At the r2SCAN level, an O atom (bonded to 4 In; 3.43 Å from the defect) at interstitial H (charge +1; as a hydroxyl; nearest metals Zn at 2.3 Å, In at 2.6 Å, In at 2.7 Å, In at 2.8 Å and In at 3.0 Å) in non-crystalline In-Zn oxide of metal composition In:Zn = 2:1 (remark: not checked against measurements; a learned potential made the glass; without the cell's charged background, about 0.2 eV higher per unit of positive charge; with the core hole its sign may differ) shows an O 1s binding energy shift in the initial-state approximation, relative to the O mean in the pristine film of 0.05 eV and an initial-state oxygen 1s core-electron binding energy minus that of the same atom without the defect of 0.13 eV.
According to r2SCAN, an O atom (bonded to 2 In and 1 Ga; 2.63 Å from the defect) at an O vacancy holding two H (charge 0; as two H on metals; the missing O was bonded to 3 In and 1 Zn; nearest metals In at 2.1 Å, In at 2.1 Å, Zn at 2.3 Å, In at 2.5 Å and Zn at 2.9 Å) in non-crystalline In–Ga–Zn oxide with [In]:[Ga]:[Zn] = 3:1:1 (remark: not checked against measurements; a learned potential made the glass; with the core hole its sign may differ) has an O 1s binding energy shift in the initial-state approximation, relative to the O mean in the pristine film of -0.45 eV and an initial-state oxygen 1s core-electron binding energy minus that of the same atom without the defect of -0.11 eV.
At the r2SCAN level, an O atom (bonded to 3 In and 1 Ga; 3.23 Å from the defect) at interstitial H (charge +1; as a hydroxyl; nearest metals Ga at 2.4 Å, In at 2.6 Å, Ga at 2.7 Å, Ga at 2.7 Å and In at 3.2 Å) in non-crystalline In–Ga–Zn oxide with [In]:[Ga]:[Zn] = 3:2:1 (remark: not checked against measurements; a learned potential made the glass; without the cell's charged background, about 0.2 eV higher per unit of positive charge; with the core hole its sign may differ) shows an O 1s binding energy shift in the initial-state approximation, relative to the O mean in the pristine film of 0.08 eV and an initial-state oxygen 1s core-electron binding energy minus that of the same atom without the defect of 0.28 eV.
According to r2SCAN, an O atom (bonded to 3 In; to 4 In without the defect; 2.77 Å from the defect) at an O vacancy holding one H (charge +1; as H on metal; the missing O was bonded to 4 In; nearest metals In at 1.9 Å, In at 2.3 Å, In at 2.6 Å, In at 2.8 Å and In at 3.3 Å) in non-crystalline In-Ga oxide of metal composition In:Ga = 3:1 (remark: not checked against measurements; a learned potential made the glass; without the cell's charged background, about 0.2 eV higher per unit of positive charge; with the core hole its sign may differ) has an O 1s binding energy shift in the initial-state approximation, relative to the O mean in the pristine film of -0.62 eV and an initial-state oxygen 1s core-electron binding energy minus that of the same atom without the defect of -0.17 eV.